ScIn2AlN4 (P2/m), As substituting for N (next to 2 Al, 3 In and 1 Sc), 1 in 16 by r²SCAN => substitutional energy 3.14 eV
Ag$_{3}$PS$_{4}$ (Pmn2$_{1}$, orthorhombic), bismuth atom occupying a silver lattice site (Bi$_{Ag}$) (site 1 of 2), 1 out of 12 by r2SCAN-L (remark: doubtful: it includes the strain energy of another functional's geometry) => substitutional energy 0.65 eV
Hf2TiSe4Te2 (C2/m), La substituting for Hf, 1 in 6 by r2SCAN+D3(BJ) => substitutional energy -0.01 eV
TiTe2 (R-3m), neutral Te vacancy, 36-atom cell, Ti-rich by DFT-LDA (remark: doubtful: it includes the strain energy of another functional's geometry) => ΔE$_{f}$ 0.90 eV
L21 ScCu$_{2}$Ga, lutetium atom occupying a scandium lattice site (Lu$_{Sc}$), 1 out of 8 by MACE-MPA-0 (machine-learned potential) => substitutional energy 0.12 eV
NiAg$_{2}$Cu$_{4}$(100) surface (I4mm, tetragonal), thickness t = 5.5 Å by r2SCAN+rVV10 => calculated bandgap 0.00 eV
HfNb$_{2}$Ge (Cmcm, orthorhombic) by OFR2 => N(E) within ~0.2 eV of E$_{F}$ 0.604 states/eV per atom
Sn3Ge2Si7 (P3m1), C substituting for Si (site 7 of 7), 1 in 21 by HSE => calculated widest band gap in the vicinity of the Fermi level 0.710 eV, calculated highest occupied to lowest unoccupied eigenvalue gap 0.710 eV
Mo$_{6}$PtAg (Pm-3, cubic), neutral missing platinum atom (V$_{Pt}$), 32 atoms per supercell, pure elements as reference by OFR2 (remark: doubtful: it includes the strain energy of another functional's geometry) => ΔE$_{f}$ 3.80 eV
V$_{6}$Ga$_{2}$CN (C2/m, monoclinic) by SCAN (remark: doubtful: it includes the strain energy of another functional's geometry) => E$_{f}$ -0.66 eV/atom
TaNb15 (Cmmm), neutral Nb vacancy (site 3 of 7), 32-atom cell by r2SCAN+rVV10 => N(E) within ~0.4 eV of E$_{F}$ 1.306 states/eV per atom
MgCdSTe (I212121) by HSE => calculated widest band gap in the vicinity of the Fermi level 2.076 eV, calculated highest occupied to lowest unoccupied eigenvalue gap 2.076 eV